TaSn (space group P213, #198)
functional: DFT (LDA)
density of states within about 0.2 eV of the Fermi level: 0.368 states/eV per atom